DFT results

| formula | theory | remark | result |
|---|---|---|---|
| the reaction Ta(CH3)2(NH)Cl2* + H* → Ta(CH3)(NH)Cl2* + CH4* on N-terminated ε-TaN(10-11) | rev-vdW-DF2 | a lower path, on which other bonds change too, may exist; a reactant or product has no intact minimum | Ta-C distance in the transition state (breaking bond) 2.35 Å; C-H distance in the transition state (forming bond) 1.49 Å; magnitude of the transition state's imaginary frequency (rigid slab) 930 cm-1; net Bader charge on the adsorbate in the transition state -0.77 e |
| elementary reaction Ta(CH₃C(CH₂)CH₃)F₄* → TaF₄* + CH₃C(CH₂)CH₃* on the Al termination of Al₃Ta(110) | rev-vdW-DF2 | the barrier may be too low, as DFT didn't follow the whole path | Ta-C distance in the transition state (breaking bond) 3.32 Å; magnitude of the transition state's imaginary frequency (rigid slab) 44 cm-1; net Bader charge on the adsorbate in the transition state -2.54 e; zero-point correction to the forward barrier -0.03 eV |